Crystal	Symmetry	System	Theory	Remark	Result
ThCd3	P63/mmc	(0001) surface, 9.8 Å film	r2SCAN	-	work function 3.5 eV
AlBN2	Cm	substitutional Hg on the Al site (site 2 of 3), 1-in-9 replacement	PBE+D3(BJ)	doubtful: the moment doesn't fit the electron count, so bands are partly filled on this k-mesh	net spin moment of the cell 0.502 μB; largest spin moment on one atom 0.111 μB